orthorhombic Ge1 Lu1 Pd1 (space group Imm2, no. 44), r²SCAN meta-GGA geometry, axes labelled b, c, a from longest to shortest / r2SCAN with spin–orbit coupling / product of bulk resistivity and electron mean free path for current along a, with constant mean free path: 14.8 ×10⁻¹⁶ Ω m² / product of bulk resistivity and electron mean free path for current along b, with constant mean free path: 46.7 ×10⁻¹⁶ Ω m² / product of bulk resistivity and electron mean free path for current along c, with constant mean free path: 39.6 ×10⁻¹⁶ Ω m² / resistivity scaling figure of merit ρλ (constant-λ approximation, from orientation-averaged σ): 26.2 ×10⁻¹⁶ Ω m²
wurtzite-type GaN with calcium substituted on 16.7% and zirconium on 16.7% of the cation sites, (0001) film, +2% biaxial strain, one Ga32Ca8Zr8N48 SQS / HSE06 on r2SCAN+rVV10 geometries (remark: this method missed its lab check) / calculated band gap (counting any defect levels): 2.41 eV
orthorhombic molybdenum mononitride (space group Pnma, no. 62), one F atom captured by the N monovacancy, F with 6 Mo and 2 N neighbors, incl. vacancy formation, μ_F from HF with H2 released, μ_N from pure N / r²SCAN (remark: not checked against measurements; the defect's cell may have distorted, which slightly raises its energy) / E_sol (no ZPE): 2.73 eV / E_sol (with ZPE): 2.67 eV
free-standing (101) slab of polar orthorhombic (Pca21) HfO2 with 6 cation layers, c-axis polarization, 36 Å² cell, 3 H2O added to each surface, 1 H⁺ relocated from the positively poled to the negatively poled surface / one-shot HSE06 on r2SCAN+rVV10 orbitals and geometries (remark: not checked against measurements; the bare film is only metastable) / ΔE_ads per cell for H2O on the clean film (negative for exothermic adsorption): -8.913 eV
hexagonal Al1 C1 Ti2 (space group P63/mmc, no. 194), helium interstitial, helium pressure of 1 bar, provided no compound is formed / r²SCAN (remark: not checked against measurements) / base-10 logarithm of the solid solubility of helium at 100 °C in atoms per matrix atom: -39.8 / base-10 logarithm of the solid solubility of helium at 400 °C in atoms per matrix atom: -24.8 / base-10 logarithm of the solid solubility of helium at 800 °C in atoms per matrix atom: -17.8
α-cristobalite SiO2(101) with 4.9 single silanols per nm², band of the C-C stretch of CH bonded to two C (mixed with the bend of CH bonded to two C; the 3rd highest in wavenumber of 4 such; one mode per cell) at the reacting site after the step O-H* + SiPh(OMe)3 → O-SiPh(OMe)2* + MeOH, 1.6 nm² cell / rev-vdW-DF2 (remark: not checked against measurements; the product may have lower forms) / integrated IR absorption intensity per cell, polarised along the surface normal: 1.1 km/mol
bare ZnO(10-10) in the wurtzite structure, ordered monolayer of the thiol C12H10S (R-SH → RS* + H*, R = biphenyl-4-yl, H* on a surface anion), 3.98 molecules/nm², 2 per cell / rev-vdW-DF2 (remark: this kind of calculation missed its lab check) / height of the monolayer's topmost atom above that of the uncoated surface, excluding hydrogen atoms: 9.2 Å
zinc-blende GaSb (space group F-43m), Pd on Ga's site / DD-RSH-CAM (remark: a further charge may be stable) / maximum stable charge state, q_max: 0.00 e / lowest stable charge state q: -2 e
cubic triniobium aluminide (space group Pm-3n, no. 223), unsupported (100) film with a thickness of 1.5 nm, made, transport at 300 K along the in-plane <100> axis of higher resistivity, slab of 11 atomic layers ending in Al/Nb planes on both sides / PBEsol on rescaled r2SCAN geometries (remark: not checked against measurements; functionals differ widely on its moments) / Sharvin conductance per unit width with E_F shifted by -0.2 eV: 8.09 G₀/nm / Sharvin conductance per unit width with E_F shifted by -0.1 eV: 7.65 G₀/nm / Sharvin conductance per unit width with E_F shifted by +0.1 eV: 6.95 G₀/nm / Sharvin conductance per unit width with E_F shifted by +0.2 eV: 7.13 G₀/nm
hafnium zirconate (space group Pc, no. 7), defect pair of an aluminum substitutional on zirconium and a hydrogen interstitial, spin magnetic moments of 1 and 0 μB in charge states +1 and 0, respectively / DD-r2SCAN (remark: the same atoms are lower as another defect) / configuration coordinate displacement ΔQ for the +1/0 transition: 3.04 amu^½ Å / largest atom displacement on changing charge state, +1/0: 0.29 Å
zircon-type hafnium(IV) silicate, defect pair of a nitrogen substitutional on oxygen and a phosphorus substitutional on silicon, charge -1, spin 1/2, about C1 symmetry, nucleus: O with 1 Si at 1.61 Å and 2 Hf at 2.17 to 2.18 Å, 2.17 Å from the atom with the most spin / HSE06 (remark: this charge is never the stable one) / a_iso(¹⁷O): 8.03 MHz / axial component of the ¹⁷O hyperfine tensor, (A∥ − A_iso)/2: -1.55 MHz / net spin within the atom's Voronoi cell: 0.044 electrons / atomic s spin population ρ_s (PAW sphere): -0.001 electrons / atomic p spin population ρ_p (PAW sphere): -0.001 electrons
perovskite (BaTiO3)_8 cell with Bi occupying 1 and Na occupying 1 of the Ba positions, lowest-energy configuration found, zero stress, space group Cm, pseudocubic axes with a ≤ b ≤ c / PBEsol (remark: not checked against measurements; functionals give different space groups; the cell is polar, so this may be a frozen ferroelectric's response; includes local shifts around the defects) / ionic polarization calculated from formal charges: 35.1 μC/cm2
4H-SiC (space group P63mc), Re on Si's site, 4H polytype, charge 0, spin 1/2, on the hexagonal site of Si, about Cs symmetry, nucleus: Si with 4 C at 1.88 to 1.90 Å, 3.1 Å from the atom with the most spin, mean of 2 alike / r2SCAN on HSE06 geometries (remark: a mean over unlike nuclei or directions) / net spin within the atom's Voronoi cell: 0.020 electrons
pristine iridium (111) substrate, N atom (bonded to C and W) of intact adsorbed W(NtBu)2(NMe2)2, surface coverage 0.63 nm⁻² / r2SCAN ΔSCF on r2SCAN+rVV10 geometries (remark: its lab check passed, but had no case like this; a charge-transfer final state, so the main line may lie higher) / N 1s binding energy (referenced to the Fermi level, calibrated to one measured line): 396.63 eV
a-InGaZnO4 (cooling rate 270 K/ps), Zn atom (bonded to 4 O and 1 H; to 4 O without the defect; 1.88 Å from the defect) at an O vacancy with one H 2.1 Å away (charge -1; as H on metal; the missing O was bonded to 1 Ga and 3 Zn; the metals nearest to the vacant site are Ga at 1.7 Å, Zn at 1.8 Å, Zn at 2.0 Å, Zn at 2.6 Å and Zn at 2.7 Å) / r²SCAN (remark: such values missed their lab check; a learned potential made the glass; it may ionize in a larger cell; metals trap two of the electrons, and in HSE06 such forms are almost never as stable as charge +1; includes a lasting rearrangement of the glass) / ⁶⁷Zn C_Q: -21.2 MHz / asymmetry parameter η of the electric field gradient tensor: 0.56
a-InGaZnO (In:Ga:Zn = 10:1:1), O atom (bonded to 2 In and 1 Ga; 3.08 Å from the defect) at an O vacancy with one H 2.7 Å away (charge -1; as H on metal; the missing O was bonded to 3 In; the metals nearest to the vacant site are Ga at 1.6 Å, In at 2.1 Å, In at 2.1 Å, In at 2.2 Å and In at 3.9 Å) / LAK on r2SCAN geometries (remark: such values missed their lab check; a learned potential made the glass; it may ionize in a larger cell; metals trap two of the electrons, and in HSE06 such forms are almost never as stable as charge +1) / ¹⁷O C_Q: 5.12 MHz